Computed values

Compound & Space group & System & Functional & Remark & Result & observed \\
\hline
ordered Tm$_2$Mg$_{0.5}$Hg$_{0.5}$S$_4$ & #216 & - & MACE-MPA-0 (machine-learned potential) & - & lowest q = 0 optical phonon frequency ν$_{opt}$ (minus sign if imaginary) 43.75 cm⁻¹ & - \\
ordered AlP$_{0.5}$Sb$_{0.5}$ & #115 & +2.4% uniaxial strain parallel to [100] & PBE+D3 & - & lowest q = 0 optical phonon frequency ν$_{opt}$ (minus sign if imaginary) 96.93 cm⁻¹ & - \\
YTiO$_3$ & #221 & - & PET-OMat-S (machine-learned potential) & - & lowest q = 0 optical phonon frequency ν$_{opt}$ (minus sign if imaginary) -136.2 cm⁻¹ & - \\
CaHfAg$_2$Sn$_4$ & #123 & - & PET-OMat-S (machine-learned potential) & - & lowest q = 0 optical phonon frequency ν$_{opt}$ (minus sign if imaginary) 47.32 cm⁻¹ & - \\
LaSiGeTaO$_8$ & #119 & - & SevenNet-0 (machine-learned potential) & - & lowest q = 0 optical phonon frequency ν$_{opt}$ (minus sign if imaginary) 89.97 cm⁻¹ & - \\
calcium boride & #221 & same cell size and shape as BaB$_6$ & PBEsol & - & lowest q = 0 optical phonon frequency ν$_{opt}$ (minus sign if imaginary) 65.84 cm⁻¹ & - \\
BaAg$_2$ZrTe$_4$ & #35 & +2% uniaxial strain parallel to [100] & PBE & - & lowest q = 0 optical phonon frequency ν$_{opt}$ (minus sign if imaginary) 25.67 cm⁻¹ & - \\
K3SbBi2O9 & P4/mmm & - & PET-OMat-S (machine-learned potential) & - & lowest q = 0 optical phonon frequency ν$_{opt}$ (minus sign if imaginary) 61.13 cm⁻¹ & - \\
ordered Sn$_{0.125}$Si$_{0.875}$ & #38 & -2% (001) biaxial strain & PBEsol & doubtful: differences from other cells or methods may come from unequal k-meshes, smearings or other settings & lowest q = 0 optical phonon frequency ν$_{opt}$ (minus sign if imaginary) 47.27 cm⁻¹ & - \\
CuInF$_4$ & #12 & - & PET-OMat-S+D3(BJ) (machine-learned potential) & - & lowest q = 0 optical phonon frequency ν$_{opt}$ (minus sign if imaginary) -42.75 cm⁻¹ & - \\
GeZr$_3$O$_8$ & #139 & - & r2SCAN & - & lowest q = 0 optical phonon frequency ν$_{opt}$ (minus sign if imaginary) -539.9 cm⁻¹ & - \\
ordered InTe$_{0.25}$Se$_{0.5}$S$_{0.25}$ & #156 & - & MACE-MPA-0+D3(BJ) (machine-learned potential) & - & lowest q = 0 optical phonon frequency ν$_{opt}$ (minus sign if imaginary) 15.55 cm⁻¹ & - \\
RbCSeF$_3$ & #14 & - & r2SCAN & - & lowest q = 0 optical phonon frequency ν$_{opt}$ (minus sign if imaginary) 19.76 cm⁻¹ & - \\
In2Cu & Fm-3m & -0.8% uniaxial strain along [001] & PBEsol & - & lowest q = 0 optical phonon frequency ν$_{opt}$ (minus sign if imaginary) 123.8 cm⁻¹ & - \\
Cd$_4$BeZnSe$_2$Te$_4$ & #156 & - & PET-OMAD-S (machine-learned potential) & - & lowest q = 0 optical phonon frequency ν$_{opt}$ (minus sign if imaginary) 20.52 cm⁻¹ & - \\
ordered AlP$_{0.6}$As$_{0.4}$ & #160 & - & MACE-MPA-0 (machine-learned potential) & - & lowest q = 0 optical phonon frequency ν$_{opt}$ (minus sign if imaginary) 63.12 cm⁻¹ & - \\
ordered AlP$_{0.5}$As$_{0.5}$ & #160 & - & PBEsol & - & lowest q = 0 optical phonon frequency ν$_{opt}$ (minus sign if imaginary) 85.20 cm⁻¹ & - \\
elemental ruthenium & - & -1.5% (10$\bar{1}$0) biaxial strain & PBE & - & lowest q = 0 optical phonon frequency ν$_{opt}$ (minus sign if imaginary) 196.7 cm⁻¹ & - \\
nickel monosilicide & #59 & +2.4% (100) biaxial strain & LDA & - & lowest q = 0 optical phonon frequency ν$_{opt}$ (minus sign if imaginary) 168.6 cm⁻¹ & - \\
Cd$_4$Zn$_2$SeS$_5$ & #156 & - & MACE-MPA-0+D3(BJ) (machine-learned potential) & - & lowest q = 0 optical phonon frequency ν$_{opt}$ (minus sign if imaginary) 16.99 cm⁻¹ & - \\
tetragonal lead(II) titanate & - & - & PBEsol & - & lowest q = 0 optical phonon frequency ν$_{opt}$ (minus sign if imaginary) 89.35 cm⁻¹; ε$_∞$ (isotropic average) 7.191; n$_{avg}$ (long-wavelength limit, mean over directions) 2.682; refractive index difference n$_e$ − n$_o$ -0.111 & electronic permittivity = 7 (300 K), refractive index = 2.75 (tetragonal, at 589 nm) \\
LiAg$_2$ & #10 & +1% uniaxial strain parallel to [010] & SevenNet-l3i5 (machine-learned potential) & - & lowest q = 0 optical phonon frequency ν$_{opt}$ (minus sign if imaginary) 50.32 cm⁻¹ & - \\
strontium nitride bromide & #166 & same cell size and shape as Sr$_2$NCl & PBE & - & lowest q = 0 optical phonon frequency ν$_{opt}$ (minus sign if imaginary) 91.48 cm⁻¹; ε$_∞$ (isotropic average) 5.097; n$_{avg}$ (long-wavelength limit, mean over directions) 2.258 & - \\
SrAs$_2$O$_6$ & #162 & - & PET-OMat-S (machine-learned potential) & - & lowest q = 0 optical phonon frequency ν$_{opt}$ (minus sign if imaginary) 115.3 cm⁻¹ & - \\
Ge$_2$SiC & #187 & at 0.5 GPa & GFN1-xTB (tight binding) & - & lowest q = 0 optical phonon frequency ν$_{opt}$ (minus sign if imaginary) -198.4 cm⁻¹ & - \\
plumbous oxide & - & 2D sheet, +1% uniaxial strain along the shortest lattice vector & rev-vdW-DF2 & - & lowest q = 0 optical phonon frequency ν$_{opt}$ (minus sign if imaginary) 35.21 cm⁻¹ & - \\
PtCo$_3$Si$_4$ & #146 & - & GFN1-xTB (tight binding) & - & lowest q = 0 optical phonon frequency ν$_{opt}$ (minus sign if imaginary) 92.55 cm⁻¹ & - \\
HfSSe & #156 & +3% [1$\bar{1}$00]/[11$\bar{2}$0] shear strain & PBE+D3(BJ) & - & lowest q = 0 optical phonon frequency ν$_{opt}$ (minus sign if imaginary) 108.8 cm⁻¹ & - \\
BaScSiH & #187 & - & PBEsol & - & lowest q = 0 optical phonon frequency ν$_{opt}$ (minus sign if imaginary) 131.6 cm⁻¹ & - \\
rubidium tantalate & #38 & - & PBE & - & lowest q = 0 optical phonon frequency ν$_{opt}$ (minus sign if imaginary) 59.39 cm⁻¹; ε$_∞$ (isotropic average) 5.122; n$_{avg}$ (long-wavelength limit, mean over directions) 2.263 & - \\
ordered CdSe$_{0.5}$Te$_{0.5}$ & #115 & +1% (001) biaxial strain & optB88-vdW & - & lowest q = 0 optical phonon frequency ν$_{opt}$ (minus sign if imaginary) 26.22 cm⁻¹ & - \\
wurtzite boron nitride & - & +2.4% (0001) biaxial strain & PET-OMAD-S (machine-learned potential) & - & lowest q = 0 optical phonon frequency ν$_{opt}$ (minus sign if imaginary) 428.8 cm⁻¹ & - \\